formula, system, method, remark, result
perovskite SrTiO3 with 1 Zn for Ti and 2 Ta for Ti in 4 formula units, "lowest arrangement found, stress-free, space group P-1, pseudocubic axes a ≤ b ≤ c", DFT (LDA), not checked against measurements, unit-cell edge length a 3.924 Å; unit-cell edge length b 3.925 Å; c-axis lattice constant 3.934 Å; formula unit volume V_fu 60.59 Å³; mean interoctahedral B–X–B bond angle 162.9 °; maximum deviation of the cell angles from 90° 0.2 °
"Ca-Zr co-doped h-BN-like Al0.75Sc0.25N (4.17% Ca, 4.17% Zr of cation sites), constrained to be planar", "unstressed, disorder represented by a single Al32Sc12Zr2Ca2N48 quasirandom cell", DFT (PBEsol), not checked against measurements, unit-cell edge length a 3.450 Å; c-axis lattice parameter 4.298 Å